{"compound": "C9H19Br2N3O5Pt", "space_group": "P-1", "method": "r²SCAN+rVV10", "volume [Å³/atom]": 9.8}
{"compound": "Ra2CdRuO6", "space_group": "Fm-3m", "method": "DFT-r2SCAN", "remark": "With all its spins parallel, the crystal lies 3.7 meV per spin above this order in r2SCAN, which is far more than in the model. So its spins don't follow the model, and none of these values can be relied on", "mean spins with what they induce (Ru) [μB]": 1.93}
{"compound": "AgLa3Zn2", "space_group": "P4/mmm", "method": "DFT-r2SCAN", "mean Bader basin volume (La) [Å³]": 25.6, "mean Bader basin volume (Ag) [Å³]": 30.6, "mean Bader basin volume (Zn) [Å³]": 26.9}
{"compound": "F2HgRb", "space_group": "Pm", "method": "r²SCAN shifted to the HSE06 gap", "refractive index at long wavelengths": 1.70, "electronic permittivity": 2.88, "refractive index at 589 nm": 1.74, "birefringence at long wavelengths": 0.201, "birefringence at 589 nm": 0.250, "Abbe number": 19}